Simulation summary

compound & symmetry & case & functional & result \\
\hline
C1 Ge1 Si1 Sn1 & Pmm2, orthorhombic & at 4.5 GPa & DFT-PBEsol & unit cell dimension a 3.191 angstrom; cell parameter along the b axis 3.920 angstrom; c lattice constant 5.456 angstrom; mass per unit volume 5.631 g/cm³; mean nearest-neighbour (NN) spacing 2.085 angstrom \\
Al1 Ga1 O3 & R3, rhombohedral & +3% biaxial strain in the (0001) plane & DFT-PBEsol & unit cell dimension a 5.060 angstrom; c lattice constant 13.59 angstrom; mass per unit volume 4.783 g/cm³; mean nearest-neighbour (NN) spacing 1.913 angstrom; minimum distance from Al to its nearest neighbors 1.886 angstrom; distance from Al to its farthest first-shell neighbor 2.036 angstrom \\
Hf3 O8 Ti1 & P2/m, monoclinic & - & DFT-PBE & unit cell dimension a 4.808 angstrom; cell parameter along the b axis 3.186 angstrom; c lattice constant 9.624 angstrom; mass per unit volume 8.012 g/cm³; mean nearest-neighbour (NN) spacing 2.047 angstrom; conventional unit cell angle β 90.35 deg \\
Pb4 S3 Se1 & R-3m, rhombohedral & at 1.5 GPa & DFT-PBE & unit cell dimension a 4.245 angstrom; c lattice constant 41.60 angstrom; mass per unit volume 7.703 g/cm³; mean nearest-neighbour (NN) spacing 2.992 angstrom; minimum distance from S to its nearest neighbors 2.981 angstrom; distance from S to its farthest first-shell neighbor 2.984 angstrom \\
O1 S1 W1 & Cmmm, orthorhombic & -1% uniaxial strain along [100] & DFT-PBEsol & unit cell dimension a 6.832 angstrom; cell parameter along the b axis 8.401 angstrom; c lattice constant 2.936 angstrom; mass per unit volume 9.141 g/cm³; mean nearest-neighbour (NN) spacing 2.111 angstrom; minimum distance from S to its nearest neighbors 2.337 angstrom \\
F6 Mn1 Na2 & P-3m1, trigonal & - & PBE+U & unit cell dimension a 9.590 angstrom; c lattice constant 4.656 angstrom \\
As1 Hf2 P1 Ru2 & P-6, hexagonal & -2% biaxial strain in the (0001) plane & DFT (LDA) & unit cell dimension a 6.247 angstrom; c lattice constant 7.826 angstrom; mass per unit volume 12.53 g/cm³; mean nearest-neighbour (NN) spacing 2.482 angstrom; minimum distance from P to its nearest neighbors 2.344 angstrom; distance from P to its farthest first-shell neighbor 2.702 angstrom \\
Hf5 S6 Se4 & Cm, monoclinic & - & PBE+D3(BJ) & unit cell dimension a 31.52 angstrom; cell parameter along the b axis 3.650 angstrom; c lattice constant 5.927 angstrom; mass per unit volume 6.822 g/cm³; mean nearest-neighbour (NN) spacing 2.566 angstrom; conventional unit cell angle β 90.14 deg \\